Computed values

At the CCSD(T)//ωB97X-D3(BJ) level, the gas-phase oxidative addition Pt(CH3)2 + CH3CH2I → Pt(C2H5)(CH3)2I (remark: the same calculation in ωB97M-V missed its lab check on activation energies; backside and radical paths weren't searched; its basis overbinds saddles with such heavy atoms, so the barrier is probably too low) shows an activation enthalpy at 298 K (from separated reactants, singlet path) of -36.1 kJ/mol.
According to CCSD(T)//PBE0-D3(BJ), the gas-phase reaction TiH4 + NH3 → TiH3(NH2) + H2 (remark: not checked against measurements; the reactants first form a complex; the barrier from the reactants' complex may be much higher) has an activation enthalpy at 298 K (one step, from separated reactants) of -40.6 kJ/mol.
According to ωB97M-V//ωB97X-D3(BJ), the gas-phase oxidative addition of CH₃CH₂I to Ni(CO)₃ to form Ni(C₂H₅)I(CO)₃ (remark: this method missed its lab check on activation energies; backside and radical paths weren't searched) has an activation enthalpy at 298 K (from separated reactants, singlet path) of 100.5 kJ/mol.
At the PBE0-D3(BJ)//ωB97X-D3(BJ) level, the gas-phase abstraction Ru(EtCp)(dmpd) + CH3 → Ru(cyclo[C(CH2CH2)CHCHCHCH])(dmpd) + CH4 (dmpd: 2,4-dimethylpentadienyl) (remark: the same calculation in ωB97M-V missed its lab check on activation energies) shows an activation enthalpy at 298 K (from separated reactants, doublet path) of 39.1 kJ/mol.
According to CCSD(T)//PBE0-D3(BJ), the gas-phase reaction Zr(iBu)Cl3 → ZrHCl3 + Me2C=CH2 (remark: not checked against measurements; the saddle lies below the separated products) has an activation enthalpy at 298 K (one step) of 99.5 kJ/mol.
At the ωB97M(2)//ωB97M-V level, the gas-phase reaction AsH2(NEtMe) → AsH3 + MeN=CHMe (remark: not checked against measurements) shows an activation enthalpy at 298 K (one step) of 268.9 kJ/mol.
According to r2SCAN-D4//ωB97X-D3(BJ), the gas-phase oxidative addition Ir(acac)(CO) + NH3 → IrH(acac)(NH2)(CO) (acac: acetylacetonate) (remark: the same calculation in ωB97M-V missed its lab check on activation energies) has an activation enthalpy at 298 K (from separated reactants, singlet path) of -82.8 kJ/mol.
According to ωB97M(2)//PBE0-D3(BJ), the gas-phase reaction RhCp(C2H4)2 + H2 → RhH(C2H4)2 + CpH (remark: not checked against measurements; the saddle lies below the separated products; oxidative addition wasn't searched) has an activation enthalpy at 298 K (one step, from separated reactants) of 180.9 kJ/mol.